compound; space group; case; lab value; functional; bulk elastic modulus [GPa]
W2SiS6; #39; -; -; r²SCAN+rVV10; 33
K2LaSbS4; #5; spin-restricted; -; r²SCAN+rVV10; 38
V5Ge3; #193; -; -; r2SCAN meta-GGA; 124
CuSi2BAs4; #121; -; -; r2SCAN meta-GGA; 96
Rb4Mn3ZrO2F10; #123; -; -; r²SCAN+rVV10; 88
CsIn2SbAs; #59; -; -; r²SCAN+rVV10; 23
Ba2ReO5; Pnma; -; -; r2SCAN meta-GGA; 86
SnGe; F-43m; -; -; r²SCAN+rVV10; 57
Al4SiO8; F-43m; -; Al4SiO8 (mullite, Pbam): bulk modulus 166.5 GPa (single crystal, 298 K, derived from single-crystal elastic constants, resonant ultrasound spectroscopy); r2SCAN meta-GGA; 172
Sc2Ti3O9; C2/c; -; -; r2SCAN meta-GGA; 191
Ag2Sc3AsTe4; #166; -; -; r2SCAN meta-GGA; 62
LiZrSe2; #194; -; -; r2SCAN meta-GGA; 58
K6Cd3V4S16; #220; -; -; r2SCAN meta-GGA; 24
Ge3TeSe2; #12; -; -; r²SCAN+rVV10; 29
CoSe; #216; -; -; r2SCAN meta-GGA; 61
Tl2HgSiSe4; #121; -; -; r²SCAN+rVV10; 33
InSn2Te2Se; #44; -; -; r2SCAN meta-GGA; 33
SrNb3O8; #38; -; -; r2SCAN meta-GGA; 196
Y2GaPb5; #123; -; -; r2SCAN meta-GGA; 56
PdSi12As6; R-3; -; -; r2SCAN meta-GGA; 66
Na4Zn3V3O12Cl; #218; -; -; r2SCAN meta-GGA; 43
Sc3ReOs2Ge2B; #38; -; -; r2SCAN meta-GGA; 182
DyCoO3; #167; -; -; r2SCAN meta-GGA; 226
Mo3Si4; #139; -; -; GGA-PBEsol; 229
Ni5O4(O2); #166; -; -; r2SCAN meta-GGA; 210
Ni2Rh2Ir; #12; -; -; DFT-LDA; 312
PbSc2Te3Se; #62; -; -; r2SCAN meta-GGA; 49
K4Cu3O2(BO3); P21/m; -; -; r²SCAN+U; 33
SnV4O9; P4/n; -; -; r²SCAN+U; 54
RhTe2; Pnma; -; -; r2SCAN meta-GGA; 71
Li16Cu5Al11; #217; -; -; r2SCAN meta-GGA; 55
OsIr7Al8; Pm-3m; -; -; GGA-PBEsol; 250